Simulation summary

Compound & Symmetry & Case & Theory & Result \\
\hline
Sn2Cu3Au3 & P-6m2 & +2% biaxial strain in the (0001) plane, other dimensions held & r2SCAN & average nearest-neighbor distance 2.745 Å; shortest Cu–neighbor distance in the first coordination shell 2.725 Å; largest Cu–ligand distance in the first coordination shell 3.137 Å \\
Re2O4Cl5 & P1 & +0.75% biaxial strain in the (001) plane & PBEsol & magnetization M 0.09 μB/atom \\